BiAu₃Sr₂ in #44; r²SCAN; elastic shear modulus: 19 GPa; modulus of elasticity in tension: 50 GPa
NiGd₆Te₂ in #189; r²SCAN; elastic shear modulus: 25 GPa; modulus of elasticity in tension: 66 GPa
Ti₇Fe₁₃O₃₀ in #1; r²SCAN+U; elastic shear modulus: 74 GPa; modulus of elasticity in tension: 197 GPa
VO(PO4) in P4/n; r²SCAN; elastic shear modulus: 43 GPa; modulus of elasticity in tension: 97 GPa
Ti₃C₂As in #194; r²SCAN; elastic shear modulus: 99 GPa; modulus of elasticity in tension: 256 GPa
Sc16PtCu32Ga15 in Im-3m; r²SCAN; elastic shear modulus: 44 GPa; modulus of elasticity in tension: 118 GPa
Cu27Se20 in P-4; r²SCAN+rVV10; elastic shear modulus: 19 GPa; modulus of elasticity in tension: 54 GPa
La2SnO in P4/nmm; r²SCAN; elastic shear modulus: 31 GPa; modulus of elasticity in tension: 81 GPa
ZnCo₂Ge₂ in #164; r²SCAN; elastic shear modulus: 68 GPa; modulus of elasticity in tension: 180 GPa
YZn2FeTi2(PO4)6 in R3; r²SCAN+U; elastic shear modulus: 39 GPa; modulus of elasticity in tension: 106 GPa
Bi₂Pd₃S₂ in #12; r²SCAN+rVV10; elastic shear modulus: 16 GPa; modulus of elasticity in tension: 44 GPa
TaCr₁₅Ca₁₆O₄₈ in #2; r²SCAN+U; elastic shear modulus: 107 GPa; modulus of elasticity in tension: 271 GPa